We ran r²SCAN+U on K3Zn2NiF9 in P-3m1, no. 164 and found that its density of states effective mass for electrons is 12 m_e, its Nc at room temperature is 1e+21 cm^-3, its separation between the lowest conduction band and the next one of the same spin is 0.00 eV, its effective mass of a hole (m*h) is 1.2 m_e, its hole DOS mass mdh is 2.6 m_e and its valence band effective density of states Nv at room temperature is 1.1e+20 cm^-3. When Ca6HfS8 in Fm-3m, no. 225 is calculated with DFT-r2SCAN, the density of states effective mass for electrons is 1.5 m_e, the Nc at room temperature is 4.8e+19 cm^-3, the gap to the next-higher conduction band is 0.00 eV, the effective mass of a hole (m*h) is 1.4 m_e, the hole DOS mass mdh is 2.6 m_e and the valence band effective density of states Nv at room temperature is 1e+20 cm^-3. We ran r²SCAN+U on FePaAsO5 in C2/c, no. 15 and found that its density of states effective mass for electrons is 17 m_e, its Nc at room temperature is 1.7e+21 cm^-3, its separation between the lowest conduction band and the next one of the same spin is 0.00 eV, its effective mass of a hole (m*h) is 6.9 m_e, its hole DOS mass mdh is 6.5 m_e and its valence band effective density of states Nv at room temperature is 4.1e+20 cm^-3. We ran r²SCAN+U on NaCa2MoF8 in Cmmm and found that its density of states effective mass for electrons is 0.44 m_e, its Nc at room temperature is 7.4e+18 cm^-3, its separation between the lowest conduction band and the next one of the same spin is 0.16 eV, its energy offset to the CBM of the other spin channel is 0.05 eV, its effective mass of a hole (m*h) is 34 m_e and its hole DOS mass mdh is 21 m_e. When SrMgSi in P6_3/mmc, no. 194 is calculated with DFT-r2SCAN, the density of states effective mass for electrons is 0.81 m_e, the Nc at room temperature is 1.8e+19 cm^-3, the gap to the next-higher conduction band is 0.48 eV, the effective mass of a hole (m*h) is 0.19 m_e, the hole DOS mass mdh is 0.47 m_e and the valence band effective density of states Nv at room temperature is 8e+18 cm^-3. When Ti2Se9 in P-1, no. 2 is calculated with r²SCAN+rVV10, the density of states effective mass for electrons is 2.5 m_e, the Nc at room temperature is 1e+20 cm^-3, the gap to the next-higher conduction band is 0.38 eV, the effective mass of a hole (m*h) is 1.9 m_e, the hole DOS mass mdh is 3.5 m_e and the valence band effective density of states Nv at room temperature is 1.6e+20 cm^-3. When C12H18MoN4O4 in Cc, no. 9 is calculated with r²SCAN+rVV10, the density of states effective mass for electrons is 23 m_e, the Nc at room temperature is 2.7e+21 cm^-3, the gap to the next-higher conduction band is 0.00 eV, the effective mass of a hole (m*h) is 6.0 m_e, the hole DOS mass mdh is 10 m_e and the valence band effective density of states Nv at room temperature is 8.2e+20 cm^-3. We ran DFT-r2SCAN on Na6MgF8 in Fm-3m, no. 225 and found that its density of states effective mass for electrons is 0.60 m_e, its Nc at room temperature is 1.2e+19 cm^-3, its gap to the next-higher conduction band is 4.24 eV, its effective mass of a hole (m*h) is 15 m_e, its hole DOS mass mdh is 31 m_e and its valence band effective density of states Nv at room temperature is 4.3e+21 cm^-3.